First-principles data

- Ag2AlBO4 in P-42m, No. 111: DFT (r2SCAN) density 6.10 g/cm³, energy above competing phases 149 meV/atom, cohesive energy 5.15 eV/atom
- YB4 in P4/mbm, No. 127: revTPSS density 4.39 g/cm³, states at Fermi level 0.10 per eV per atom; vs measured: density 4.32 g/cm³ (tetragonal, calculated from the unit cell)
- Mn3CrO6 in Ia-3, No. 206: r²SCAN+U largest atomic moment 3.42 μB, magnetisation 1.67 T, lead of parallel spins over the best other order 8 meV per magnetic atom
- Ho8Os6Ir18B5 in Pm-3m: DFT (r2SCAN) shear modulus 130.8 GPa, Young's modulus 333 GPa
- LaNiB in Pbca, No. 61: DFT (r2SCAN) density 6.75 g/cm³, energy above competing phases 12 meV/atom, cohesive energy 5.34 eV/atom, states at Fermi level 0.44 per eV per atom
- CuCo2Se3 in P3m1, No. 156: r²SCAN+rVV10 (remark: the magnetic order is undecided) magnetic moment 0.07 μB per atom
- KNa13LaTcSi4O20 in I-4: DFT (r2SCAN) formation energy -2.35 eV per atom
- ZnRuF7 in C2221: r²SCAN+rVV10 theoretical band gap 1.86 eV
- BaNi2HfO6 in P1, No. 1: r²SCAN+U density 7.28 g/cm³
- Zn2Co3IrS8 in R-3m: hybrid DFT (HSE06) theoretical least direct gap 1.88 eV, theoretical band gap with spin-orbit coupling 1.72 eV
- HfZrSe2 in Pmmn, No. 59, start: HSE06: G0W0@HSE06 with spin-orbit coupling margin of the class by G0W0 0.58 eV, inversion energy by G0W0 (negative if inverted) -0.58 eV, lasting inversion energy by G0W0 -0.58 eV
- Sr2Mn(CO3)F5 in P2_1/c, No. 14: r²SCAN+U formation energy -3.08 eV per atom